First-principles data

TaNb4C5 (I4/m), spin-orbit: if heavy by Eliashberg theory (on r2SCAN's linear response, with PBEsol's spin-orbit correction) => superconducting Tc within the isotropic approximation to Eliashberg theory 15.5 K, anisotropic Eliashberg Tc (r2SCAN, with any spin-orbit correction) 15.8 K, λe-ph 1.00, α²F-weighted log-average phonon energy from r2SCAN, including any correction for SOC 23.8 meV, Sommerfeld coefficient γ (r2SCAN, SOC-corrected where applicable) 16.14 mJ/(mol K²), London magnetic penetration depth of the defect-free crystal (r2SCAN plus any SOC correction) 38 nm
rhombohedral CdGa4ON4 (R3m, No. 160), start: r²SCAN by GW (G0W0@r2SCAN) => calculated VBM–CBM gap 1.8 eV
SrAc2O4 (I-42d) by r²SCAN => formation enthalpy -3.3 eV per atom
orthorhombic Zr4O5N2 (Fmm2, No. 42) by r²SCAN => formation enthalpy -3.1 eV per atom
tetragonal BeAl2SiAs4 (I-4, No. 82) by r²SCAN => formation enthalpy -0.4 eV per atom
(110) tetragonal WOCl4 surface (I4, No. 79) by r2SCAN+rVV10 => surface energy σ 0.1 J/m^2
chalcopyrite MgSnAs2 (I-42d) by HSE06+D3 => total magnetic moment per atom 0.0 Bohr magnetons per atom
trigonal KY2CuO4 (P-3m1, No. 164) by r2SCAN+U => formation enthalpy -2.9 eV per atom
tetragonal Cu2MgO4 (I41/amd, No. 141) by strained cells' levels (r2SCAN, without spin-orbit coupling) => valence-band deformation potential 0.9 eV
monoclinic NaCuO2 (C2/m, No. 12) by HSE06 => calculated VBM–CBM gap 2.5 eV
rhombohedral CaY3O2N2 (R-3m, No. 166) by r²SCAN => formation enthalpy -2.6 eV per atom
orthorhombic Pb3Ce4Zr3O20 (Pmm2, No. 25) by HSE06 => calculated direct band gap 2.57 eV, ρ 7.78 g/cc, ΔE vs. competing phases 94 meV per atom
tetragonal AlBN2 (I-42d, No. 122) by r²SCAN => formation enthalpy -1.2 eV per atom
cubic ZnCo2O4 (Fd-3m, No. 227), temperature: 300 by HSE06 => κL along the highest-κL direction (BTE, HSE06, 300 K) 64.51 W/(m K), average isotopically pure lattice thermal conductivity at 300 K (BTE, HSE06) 67.46 W/(m K), Γ_4ph/Γ_total of heat-carrying modes (300 K, BTE, HSE06) 3.6 %, Λ50 at 300 K (phonon BTE, HSE06) 234.1 nm, lattice thermal conductivity κa at 300 K (Boltzmann transport, HSE06 hybrid functional) 64.51 W/(m K), κph,b (300 K, HSE06 BTE) 64.51 W/(m K)
hexagonal RuBe2 (P-62m, No. 189) by r²SCAN => formation enthalpy 0.0 eV per atom
HgSn2Se3 (R3m) by r2SCAN+rVV10 => formation enthalpy -0.3 eV per atom